DFT results

| Formula | System | Functional | Remark | Energy above the polar orthorhombic phase (Pca2_1) [meV per formula unit] |
|---|---|---|---|---|
| Zn,W co-doped antipolar orthorhombic Pbca Hf0.5Zr0.5O2 with 6.25% Zn and 6.25% W on the cation sites | 0 GPa, Hf14Zr14Zn2W2O64 quasirandom supercell, single configuration | HSE06 on r2SCAN+rVV10 geometries | not checked against measurements | -1.2 |